First-principles data

Q: What does HSE06 give for Cu3Mg2SbO6 in C2/m?
A: The net spin moment is 0.00 Bohr magnetons per atom.

Q: What does r2SCAN+U+rVV10 give for the (100) surface of CuP2O6 in P2/c?
A: The surface energy per unit area is 0.22 J m⁻².

Q: What does the study of a defect (r2SCAN+rVV10, against HSE06's band edges) give for the H_i defect in HgBe3Te4 in P63mc?
A: The defect formation energy for a midgap Fermi level, minimized over the allowed atomic chemical potentials is 1.56 eV.

Q: What does r2SCAN give for the (51-1) surface of MnPd8Cu2 in C2/m?
A: The adsorption energy of the undissociated H2S molecule with the r²SCAN meta-GGA is -0.83 eV.